{"compound": "ordered Hf0.5Ti0.5Cu2In", "space_group": "P4/mmm, tetragonal", "method": "LDA", "E_f [eV/atom]": -0.2}
{"compound": "rhombohedral potassium niobate", "space_group": "R3m, rhombohedral", "system": "-1% biaxial strain in the (0001) plane", "method": "r²SCAN", "low-frequency dielectric constant": 37, "measured": "unstrained KNbO3 (perovskite, Amm2): static permittivity 700 (298 K)"}